{"compound": "reaction Al(iPr-amd)I* → Al(iPr-amd)* + I* on Al-terminated NiAl(100)", "system": "iPr-amd: N,N'-diisopropylacetamidinate", "method": "rev-vdW-DF2", "remark": "this method missed its lab check; the barrier may be far too high, as the top wasn't joined to the reactant; no saddle, as the path falls straight to the products", "energy of the proposed path's top above the adsorbed reactant [eV]": 0.34}
{"compound": "the reaction C2H4* → CH2CH* + H* on Al-terminated D023-ZrAl3(110)", "method": "optB88-vdW//rev-vdW-DF2", "remark": "not checked against measurements", "reaction energy (each species adsorbed separately) [eV]": 0.31}
{"compound": "adsorbate-free Cu(111)", "system": "N atom (in NO2; bonded to 2 O) of reacted HNO3 (split into NO2 (on Cu) and OH (on Cu)), coverage 1.14 per nm²", "method": "r2SCAN+rVV10", "remark": "other products may be lower", "bond length N-O [Å]": 1.25, "height above the adsorbate-free surface's top heavy atom [Å]": 2.7}
{"compound": "gas-phase dissociation SeMe(NEt2)⁻ (in loosely held pieces) → SeMe + NEt2⁻", "method": "ωB97M-V//ωB97X-D3(BJ)", "remark": "not checked against measurements", "dissociation energy at 0 K [eV]": 1.45}
{"compound": "amorphous Ga-Zn-O with Ga:Zn = 1:5", "system": "O atom (bonded to 4 Zn; to 5 Zn without the defect; 3.28 Å from the defect) at interstitial H (charge -1; as a hydroxyl; nearest metals Zn at 2.4 Å, Zn at 2.5 Å, Zn at 2.6 Å, Zn at 2.6 Å and Zn at 2.8 Å)", "method": "HSE06 on r2SCAN geometries", "remark": "such values missed their lab check; a learned potential made the glass; it may ionize in a larger cell; metals trap two of the electrons, and in HSE06 such forms are almost never as stable as charge +1; includes a lasting rearrangement of the glass", "quadrupole coupling C_Q of ¹⁷O [MHz]": -2.51}
{"compound": "the reactant complex of the gas-phase protolysis Sc(Me-amd)Cp2 + CH3OH → Sc(CH3O)Cp2 + HMe-amd", "system": "singlet; HMe-amd: N,N'-dimethylacetamidine, Me-amd: N,N'-dimethylacetamidinate", "method": "ωB97X-D3(BJ)", "H-N distance (bond that the reaction forms) [Å]": 2.03, "H-N Mayer bond order (bond that the reaction forms)": 0.00}
{"compound": "bare In0.5Ga0.5As(110)", "system": "etch step *AsH + HBr(g) → Br (on 1 In) + *AsH-H (HBr splitting its H-Br bond; once the site has reacted with 1 HBr), 1.46 nm² cell", "method": "r2SCAN+rVV10", "remark": "the alloy is an ordered stand-in; charges from the smooth valence density", "Bader charge of the reacting Ga atom at the transition state [e]": 0.74, "Bader charge of the reacting As atom at the transition state [e]": -0.26, "Bader charge of the reacting Br atom at the transition state [e]": -0.44, "Bader charge of the reacting H atom at the transition state [e]": 0.09}
{"compound": "HfO2 (polar orthorhombic Pca2₁) doped with La on 6.25% of the cation sublattice and charge-balanced by vacancies on 1.56% of O sites", "system": "(111) film at -2% biaxial strain, one quasi-random Hf30La2O63 cell, uniform polarization reversal with the polar and spacer layers swapping roles", "method": "DFT-PBEsol", "remark": "the same calculation in r2SCAN+rVV10 missed its lab check; real films switch at far lower fields", "intrinsic coercive field from the path's steepest slope (forward) [MV/cm]": 7.4, "intrinsic coercive field from the path's steepest slope (backward) [MV/cm]": 7.2}
{"compound": "alpha-alumina", "system": "complex of silicon substituting for aluminum and silicon substituting for aluminum, charge +1, spin 1/2, about C1 symmetry, nucleus: O with 3 Al at 1.80 to 1.91 Å, 2.3 Å from the atom with the most spin", "method": "hybrid DFT (HSE06)", "remark": "this charge is never the stable one", "net p spin on the atom (in its PAW sphere) [electrons]": 0.052}
{"compound": "silicon (Si)", "system": "complex of an aluminum substitutional and a sulfur substitutional, net spin 0 μB at charge +1 and 1 μB at charge 0", "method": "DFT (r2SCAN)", "remark": "such barriers missed their lab check, and real ones can be far lower", "classical capture barrier from the configuration-coordinate curves (hole capture at charge 0) [eV]": 0.40}
{"compound": "hydroxylated (0001) surface of wurtzite ZnO with 5.6 bridging OH groups per nm²", "system": "surface Zn atom (bonded to 3 O, and to O of the adsorbate; 1.5 Å below the adsorbate-free surface's top heavy atom) beside the adsorbed product of the step O-ZnMe* + H2O → O-Zn(OH)* + CH4 (earlier: ZnMe2 binds at O-H and loses Me as CH4), coverage 0.92 per nm²", "method": "r2SCAN on r2SCAN+rVV10 geometries", "remark": "the slab has an unscreened polarization field; the product may have lower forms", "Bader charge of Zn (ground state) [e]": 1.26, "Bader charge of Zn (with the core hole, counting its charge) [e]": 1.86}
{"compound": "bare Ta(110) substrate", "system": "ordered monolayer of the carboxylic acid C12H24O3 (R-COOH → RCOO* + ½ H2, R = 11-hydroxyundecyl)", "method": "rev-vdW-DF2", "remark": "not checked against measurements; a small difference, which magnifies errors; at one density or more, a carboxylate has bent over, and binds through its carbon too", "reaction energy per added molecule (on going from 3.72 to 4.35 per nm², negative if favourable) [eV]": -3.1, "reaction energy per added molecule (on going from 4.35 to 5.21 per nm², negative if favourable) [eV]": -3.4}
{"compound": "amorphous Ga-Zn-O with Ga:Zn = 2:1", "system": "metal with a share of the trapped electrons at an O vacancy (charge 0)", "method": "LAK ΔSCF on r2SCAN geometries", "remark": "not checked against measurements; a learned potential made the glass; some sites include a lasting rearrangement of the glass", "core-level Zn 2p binding-energy shift (relative to its element's mean in the defect-free film, mean over 9 sites where that is Zn) [eV]": 0.31, "core-level Zn 2p binding-energy shift (relative to its element's mean in the defect-free film, lowest of 9 sites where that is Zn) [eV]": -0.04, "core-level Zn 2p binding-energy shift (relative to its element's mean in the defect-free film, highest of 9 sites where that is Zn) [eV]": 0.80, "scatter (1σ) of the core-level Zn 2p binding-energy shift (over 9 sites where that is Zn) [eV]": 0.29}
{"compound": "a Ga vacancy with added H near the interface of Al2O3 on GaN(0001)", "system": "0.8 Å into the GaN from interface 1, the Ga face, (0001), of GaN against Al2O3", "method": "TASK", "remark": "one site in one model; one charge is only metastable; includes a wider rearrangement of the stack; a broken-symmetry spin state; the same calculation in HSE06 missed its lab check", "transition level above valence band of GaN (+1/0) [eV]": -0.24}
{"compound": "amorphous mixed oxide of indium, gallium and zinc in the atomic proportions 2:1:3", "system": "Ga atom (bonded to 5 O; 3.62 Å from the defect) at an O vacancy (charge 0; the missing O was bonded to 1 In and 2 Zn; nearest metals Zn at 1.2 Å, In at 1.8 Å, Zn at 2.5 Å, Zn at 3.3 Å and Zn at 3.3 Å)", "method": "LAK on r2SCAN geometries", "remark": "such values missed their lab check; a learned potential made the glass", "quadrupole coupling C_Q of ⁷¹Ga [MHz]": 13.2}
{"compound": "alpha-Ga2O3", "space_group": "R-3c", "system": "Mn on Ga's site, charge +1, 3 unpaired electrons", "method": "hybrid DFT (HSE06)", "distance from Mn to O (the 3 nearest O) [Å]": 1.88, "stretching force constant between Mn and O (the 3 nearest O) [eV/Å²]": 6.9, "distance from Mn to O (the 4th to 6th nearest O) [Å]": 1.95, "stretching force constant between Mn and O (the 4th to 6th nearest O) [eV/Å²]": 4.6}
{"compound": "a shorted capacitor of tetragonal (P4mm) PbZr0.5Ti0.5O3 (001) between Ir-ended IrAl(001) electrodes", "system": "17 cation planes thick, ending in (Zr,Ti)O2, ordered alloy, CsCl-type IrAl strained to fit the film, abrupt single-domain model", "method": "RPBE on r2SCAN+rVV10 geometries", "remark": "the same calculation in HSE06 missed its lab check; the electrode is strained by up to 5.7%; sensitive to the k-mesh; carriers spilled into the film in r2SCAN+rVV10, so barriers and fields reflect a pinned band edge, not the interface", "electron barrier (interface that the polarization points away from) [eV]": 0.97, "electron barrier (interface that the polarization points toward) [eV]": -0.25, "hole barrier (interface that the polarization points away from) [eV]": 1.54, "hole barrier (interface that the polarization points toward) [eV]": 2.76}
{"compound": "m-zirconia", "system": "complex of silicon substituting for zirconium and yttrium substituting for zirconium, charge -1, atom: Y with 7 O at 2.14 to 2.39 Å, part of the defect", "method": "r2SCAN ΔSCF", "remark": "such values missed their lab check, which had only other elements", "core-level Y 3d binding-energy shift (relative to Y on Zr's site at charge -1) [eV]": 0.43, "initial-state part of the Y 3d shift (relative to Y on Zr's site at charge -1) [eV]": 0.43, "final-state (screening) part of the Y 3d shift (relative to Y on Zr's site at charge -1) [eV]": 0.00}
{"compound": "HfZrO4", "space_group": "Pc", "system": "Pt on Hf's site, polar orthorhombic phase, Hf and Zr in alternate (001) planes, charge -4, atom: Pt with 3 O at 2.03 to 2.40 Å, 1 Hf at 2.61 Å and 2 Zr at 2.73 to 2.89 Å, part of the defect", "method": "HSE06 ΔSCF on r2SCAN geometries", "remark": "such values missed their lab check, which had only other elements", "core-level Pt 4f binding-energy shift (relative to Pt on Hf's site at charge -2) [eV]": -2.34}
{"compound": "SiO2", "space_group": "P3121", "system": "(01-11) surface, α-quartz structure, 16.7 Å slab, with a stepped cut in a cell of 7.31 × 9.83 Å at 110°, on one of the slab's two faces, for the O atom 0.94 Å below the outermost atom", "method": "DFT (r2SCAN)", "remark": "the slab may have begun to change phase, so it may depend on the thickness; the clean faces are a reconstruction, which may need heat to form; may depend on the slab's thickness; the indices depend on the axes' setting, which may be turned 180° about c from the usual one", "Bader charge [e]": -1.61, "shortest O-Si distance [Å]": 1.64}
{"compound": "O vacancy decorated with 2 H atoms in the interfacial region of orthorhombic Hf0.5Zr0.5O2(100) on amorphous SiO2", "system": "5.7 Å into the amorphous SiO2 from interface 1", "method": "DFT (r2SCAN)", "remark": "one site in one model; includes a wider rearrangement of the stack; not checked against measurements", "binding energy (positive if bound) relative to 2 separate atoms of interstitial H 2.8 Å into the amorphous SiO2 (Fermi level at the VBM of orthorhombic Hf0.5Zr0.5O2) [eV]": -2.58, "binding energy (positive if bound) relative to 2 separate atoms of interstitial H 2.8 Å into the amorphous SiO2 (Fermi level at mid-gap of orthorhombic Hf0.5Zr0.5O2) [eV]": 1.87}
{"compound": "rutile TiO2", "space_group": "P42/mnm", "system": "W on Ti's site, charge 0, spin 1, about Cs symmetry, nucleus: W with 6 O at 1.87 to 1.99 Å, part of the defect, 3.61 Å from the atom with the most spin", "method": "hybrid DFT (HSE06)", "remark": "transition-metal guests' couplings missed their lab check; the orbital term is left out, and may be large; the isotropic part lacks core polarization; in a test radical the isotropic part was over 25% off the all-electron value", "axial ¹⁸³W hyperfine coupling b (A∥ = a + 2b) [MHz]": -14.8}
{"compound": "C_O accompanied by added H near the interface of an a-SiO2 layer on a-InGaZnO4 (model #2)", "system": "6.6 Å into the amorphous InGaZnO4 from interface 1", "method": "hybrid DFT (HSE06)", "remark": "one site in one model; the defect moves or rebonds away from this site; its depth differs with its charge", "net spin moment (charge state +4) [μB]": 1, "largest Hirshfeld spin of one atom, on C (charge state +4) [μB]": 0.45}
{"compound": "AlH(CH3)2* → AlH(CH3)* + CH3* on Al/Sc-terminated Al3Sc(111) with 10.3 Sc/nm² preadsorbed", "system": "1.16 nm² cell", "method": "rev-vdW-DF2", "remark": "this method missed its lab check on clean surfaces' barriers; the program warned about an electronic state; further bonds break past the saddle", "energy of the transition state relative to the gas-phase reactant [eV]": -2.49}